bare Pt(111), surface Pt atom (bonded to H and 9 Pt, and to Si of the adsorbate; 0.2 Å above the adsorbate-free surface's top heavy atom; one of 6 alike) beside reacted trisilylamine (split into H3NSi3 (on Pt) and 6 × H (on Pt)), coverage 0.94 per nm² by r2SCAN ΔSCF on r2SCAN+rVV10 geometries (remark: its lab check passed, but had no case like this; other products may be lower) => Pt 4f7/2 BE (vs. E$_{F}$, one-point calibration to experiment) 71.79 eV, Pt 4f7/2 binding energy shift relative to the substrate peak 0.73 eV, ΔBE_initial(Pt 4f7/2) vs. substrate peak 0.19 eV, final-state (screening) contribution to the Pt 4f7/2 binding energy shift from the substrate line 0.54 eV